First-principles data

GaAlB2P4 (space group Amm2) was studied in PBEsol, where its m_h* (harmonic average over directions) equals 0.271 m0, its modulus of rigidity (Hill average) equals 78.81 GPa, its aggregate Young's modulus Y (VRH) equals 193.0 GPa, its Poisson's ratio (Hill) equals 0.224 and its empirical Vickers hardness estimate equals 11.90 GPa.

Within HSE06, BaSr2ZnTe4 (space group P2/m, monoclinic) is found to have a computed E_gap of 1.21 eV.

Within r2SCAN, PtGaGe (space group F-43m, cubic) is found to have a volume per atom of 17.7 Å3/atom.

Within PBEsol, BaCaMgAu2 (space group I-4m2, tetragonal) is found to have a bulk modulus of 45 GPa.

Pt7Pd (space group Fm-3m, cubic) was studied in PBEsol (remark: doubtful), where its density of states N(E) averaged over approximately E_F ± 0.2 eV equals 1.827 states/eV per atom.

Within r2SCAN+rVV10, Cd2Ge2P3Sb (space group C2, monoclinic) is found to have a volume per atom of 24.2 Å3/atom.

Within PET-OMAD-S (machine-learned potential), TiWCN (space group Pmn21) is found to have a formation energy per atom of -0.80 eV atom⁻¹.

Within HSE06, ordered Hf0.5Zr0.5Al (space group Amm2, orthorhombic) is found to have a computed E_gap of 0.00 eV.

BaP3 (space group C2/m, monoclinic) ((100) plane strained biaxially by +3%) was studied in r2SCAN, where its volume per atom equals 25.8 Å3/atom.

In4N2PAs (space group I-42m, tetragonal) was studied in PET-OMat-S (machine-learned potential), where its volume per atom equals 21.5 Å3/atom.

Si5Sn (space group I-4m2, tetragonal) was studied in r2SCAN, where its computed minimum vertical band gap equals 0.480 eV.

W3MoS3Se5 (space group P3m1, trigonal) (at 4.5 gigapascals) was studied in HSE06+D3(BJ) (remark: without LO-TO splitting), where its maximum zone-center phonon frequency (no LO-TO splitting) equals 457 1/cm.

Within r2SCAN, In3AlAs2Sb2 (space group P3m1, trigonal) (at 2 gigapascals) is found to have a volume change of -3.527 %.

Al4PAsSb2 (space group R3m, rhombohedral) was studied in PET-OMAD-S (machine-learned potential) (remark: without LO-TO splitting), where its maximum zone-center phonon frequency (no LO-TO splitting) equals 415 1/cm.

BaAgAl6 (space group P4/mmm, tetragonal) was studied in HSE06, where its computed E_gap equals 0.00 eV.

YZr2Al6 (space group P6/mmm, hexagonal) was studied in PBEsol (remark: without LO-TO splitting), where its maximum zone-center phonon frequency (no LO-TO splitting) equals 429 1/cm.

YIr (space group P6_3/mmc, hexagonal) (in the LaIr lattice) was studied in HSE06 (remark: doubtful), where its density of states N(E) averaged over approximately E_F ± 0.2 eV equals 0.475 states/eV per atom.

Rh2Co3Ni (space group C2/m, monoclinic) (+1% uniaxial strain parallel to [001]) was studied in TM, where its density of states N(E) averaged over approximately E_F ± 0.2 eV equals 1.127 states/eV per atom, its degree of spin polarisation around E_F equals -40.07 % and its maximum local spin moment equals 1.925 Bohr magnetons.

Ir7In (space group Fm-3m, cubic) was studied in PET-MAD-S 1.6 (machine-learned potential), where its formation energy per atom equals 0.04 eV atom⁻¹.

SrRu2SiP (space group I4mm, tetragonal) was studied in PBEsol, where its frequency of the lowest Γ-point optical mode (negative values denote imaginary frequencies) equals 133.3 1/cm, its phonon-limited basal-plane resistivity at room temperature equals 22.11 μΩ·cm, its phonon-limited electrical resistivity ρ_c at room temperature equals 16.06 μΩ·cm, its λ_e-ph equals 0.293 and its electron MFP at room temperature equals 8.478 nm.

Within PBEsol+DMFT, TiWVC3 (space group P3m1, trigonal) is found to have a largest screened d-shell local moment in the paramagnetic phase of 0.191 Bohr magnetons, a largest unscreened (instantaneous) d-shell local moment of 1.747 Bohr magnetons and an effective mass enhancement of 1.127.

Within B1WC, Ba3Zr2PbO9 (space group P-3m1, trigonal) is found to have a computed E_gap of 4.27 eV.

Within PBEsol, CoRh2In (space group Fm-3m) is found to have a Debye temperature from elastic constants of 292.6 K.

Within PBEsol, ordered Sn0.5Si0.5Pb (space group R3m, rhombohedral) is found to have a computed E_gap of 0.00 eV.